Simulation summary

With SevenNet-l3i5 (machine-learned potential), we obtain for the neutral U vacancy (VU) in L12 UPb3 (in the uranium-rich limit, using a cell of 32 atoms) (remark: not the ground state) a defect formation energy of -0.30 eV.
With DFT (LDA), we obtain for substitutional Cl on the S site (ClS) (site 1 of 2) in ZrS2 in P6_3mc (1-in-16 replacement) (remark: doubtful: it includes the strain energy of another functional's geometry) a substitution energy of -0.55 eV.
With r2SCAN+rVV10, we obtain for Ca2NH (11-20) in R-3m (10.6 Å slab) an electron affinity of 1.53 eV.
Calculations on Ca2ScO3 (001) in Immm (14.8 Å slab) with MS0 yield a work function of 3.49 eV.
With rVV10, we obtain for a freestanding sheet of TiSn2Pt2Se10 in C2/m (thickness of 2 layers) a cleavage energy of 0.44 J/m2.
With r2SCAN+D3(BJ), we obtain for substitutional Hf on the Ta site (HfTa) (site 1 of 2) in 6R-TaS2 (1-in-8 replacement) a lattice constant a of 3.368 Å, a lattice constant c of 35.82 Å, a mean distance from the doped site to its 6 nearest neighbours of 2.503 Å and a change in volume per atom of 1.770 %.
With DFT (r2SCAN), we obtain for substitutional Ta on the Zr site (TaZr) in SnZrS3 in Pnma (1-in-8 replacement) a lattice constant a of 9.452 Å, a lattice constant b of 3.708 Å, a lattice constant c of 14.06 Å, a mean distance from the doped site to its 6 nearest neighbours of 2.484 Å and a change in volume per atom of -1.336 %.
Calculations on BeCdGe2As4 in I-4 with DFT-PBEsol yield an energy of formation of -0.08 eV/atom.
Calculations on HfCoGe in P4/nmm with TPSS yield a density of states within about 0.4 eV of the Fermi level of 0.664 states/eV per atom.
With r2SCAN+SOC, we obtain for substitutional Y on the La site (YLa) (next to 1 Bi, 3 Sb and 2 Te) in La6BiSb3Te2 in P-1 (1-in-18 replacement) (remark: doubtful: it includes the strain energy of another functional's geometry) a substitution energy of 0.48 eV.
With r2SCAN+D3(BJ), we obtain for substitutional Al on the Zn site (AlZn) in SrMgZn in P-6m2 (1-in-12 replacement) a density of states within about 0.4 eV of the Fermi level of 0.706 states/eV per atom.
With r2SCAN+SOC, we obtain for MoW8Ir3Pt3Al9 in P1 (remark: doubtful: it includes the strain energy of another functional's geometry) an energy of formation of -0.15 eV/atom.
With HSE06+BSE, we obtain for the (100) face of stishovite (SiO2) (8.4 Å slab) a binding energy of the lowest direct exciton of 1.448 eV and an energy of the lowest bright exciton of 5.404 eV.
Calculations on substitutional Cd on the Mg site (CdMg) (site 3 of 3) in Mg2Pt3Al in Cmmm (1-in-12 replacement) with r2SCAN+D3(BJ) yield a density of states within about 0.4 eV of the Fermi level of 0.223 states/eV per atom.
With r2SCAN+D4, we obtain for Na2TlAs in P2_1/m a hole mass (harmonic mean over directions) of 0.914 m_e.
Calculations on FeAsO4 (100) in Pmn2_1 (5.8 Å slab) with hybrid DFT (HSE06) (remark: not the ground state) yield a calculated band gap of 3.06 eV.
With SevenNet-l3i5 (machine-learned potential), we obtain for substitutional Si on the Al site (SiAl) in inverse Heusler Fe2CoAl (1-in-8 replacement) a substitution energy of -0.43 eV.
With optPBE-vdW, we obtain for Pt2Pd8Bi (100) in C2/m (20.7 Å slab) (remark: doubtful: it includes the strain energy of another functional's geometry) a surface energy of 1.93 J/m2.
Calculations on ordered MgSe0.1S0.1Te0.8 in C222 with DFT-PBEsol yield a hole mass (harmonic mean over directions) of 0.454 m_e and an energy of mixing from Mg5STe4 and Mg5SeTe4 in the I-4m2 structure of -0.079 meV/atom.
With hybrid DFT (HSE06), we obtain for Ra4TeSH4 in Cmmm a bulk modulus of 31 GPa.
Calculations on Nb2VC2 (001) in C2/m (22.1 Å slab) with v2-sregTM yield a calculated band gap of 0.00 eV.
Calculations on substitutional vanadium on the Hf site in HfZr2Cu in P4/mmm (1-in-8 replacement) with DFT-PBEsol yield a substitution energy of 0.94 eV.
Calculations on TaRh2 in Cmcm with DFT (LDA) yield a density of states within about 0.2 eV of the Fermi level of 0.668 states/eV per atom.
Calculations on Ag3Al5 (010) in Cm (7.3 Å slab) with hybrid DFT (HSE06) yield a calculated band gap of 0.00 eV.
With HISS, we obtain for substitutional Nd on the La site (NdLa) in La2Sn2O7 in Fd-3m (1-in-8 replacement) a calculated gap between filled and empty levels of 5.351 eV, a net spin moment of the cell of 3 μB and a largest spin moment on one atom of 2.875 μB.
With DFT-PBEsol, we obtain for NaLiCaBr4 in Cm a mean distance from Li to its 4 nearest neighbours of 2.661 Å and a mean distance from Na to its 4 nearest neighbours of 2.833 Å.
With r2SCAN+SOC, we obtain for substitutional Zr on the Ta site (ZrTa) in TaTi3Si2Ge2 in Pmm2 (1-in-4 replacement) (remark: doubtful: it includes the strain energy of another functional's geometry) a substitution energy of -0.72 eV.
With r2SCAN+SOC, we obtain for Ba substituting for La in La2AgF8 in C2/m (1 in 6) (remark: doubtful: it includes the strain energy of another functional's geometry) a substitution energy of 3.96 eV.
With DFT (r2SCAN), we obtain for K4ThO4 in C2/m a lattice constant a of 12.83 Å, a lattice constant b of 3.754 Å and a lattice constant c of 9.108 Å.
Calculations on HfTi2Ge2 in P4/mbm with r2SCAN+SOC (remark: doubtful: it includes the strain energy of another functional's geometry) yield an energy of formation of -0.70 eV/atom.
With DFT (LDA), we obtain for Hf3Cu4SiGe in P-6 (remark: doubtful: it includes the strain energy of another functional's geometry) an energy of mixing from Hf3Cu4Si2 and Hf3Cu4Ge2 in the P-62m structure of -0.858 meV/atom.
Calculations on the (100) surface of MoRh2Cu in I4/mmm (3.8 Å film) with MACE-MPA-0 (machine-learned potential) yield a surface energy of 2.13 J/m2.